First-principles data

* MoSeTe, sheet: vdW-DF (remark: doubtful) electron affinity 4.69 eV
* TiAl (P4/mmm), (3+3) SL: PBEsol density 3.805 g/cm³, mean distance to the nearest neighbour 2.799 Å, lattice constant a 2.799 Å, lattice constant c 12.51 Å, mean distance from Al to its 12 nearest neighbours 2.859 Å, mean distance from Ti to its 12 nearest neighbours 2.839 Å; vs lab value: TiAl (γ, L1_0, P4/mmm): density 3.837 g/cm³
* TiSSe, atomically thin sheet, two monolayers in the same orientation, sulfur above selenium: rev-vdW-DF2 (remark: doubtful) work function 5.63 eV
* In$_2$GaAlSb$_2$As$_2$ (Pmm2), (2+2) SL: PBE (remark: doubtful: it includes the strain energy of another functional's geometry) energy of formation -0.19 eV/atom
* NiClBr, sheet, two layers, parallel, Cl over Ni: LDA (remark: doubtful) ionization energy 5.31 eV
* Sc2O3 (P-3m1): PBEsol hole mass (harmonic mean over directions) 0.780 m_e
* Ga$_4$P$_2$SbAs (Cm), (1+1) SL: PET-OMAD-S (machine-learned potential) energy of formation -0.26 eV/atom
* TaSe$_2$, atomically thin sheet: r²SCAN+rVV10 work function 5.57 eV
* TaWMo$_2$As$_4$ (Pmm2): SevenNet-l3i5 (machine-learned potential) bulk modulus 131 GPa
* InGaSe$_2$, atomically thin sheet, 180°-twisted bilayer, Se-on-Se stacking: HSEsol (remark: doubtful) ionization energy 6.35 eV
* BaNiPdAs$_2$ (P2$_1$/m), (1+1) SL: PBEsol volume 20.5 Å³/atom
* Ti$_2$PdPtGeSi (Pmm2), (1+1) SL: LDA hole mass (harmonic mean over directions) 0.774 m_e